DFT results

DFT (PBE) run on monoclinic InGa2AlP3As (space group Cm, monoclinic) finished: mixing enthalpy with respect to R3m Ga3AlP3As and R3m In3AlP3As = 13.76 meV per atom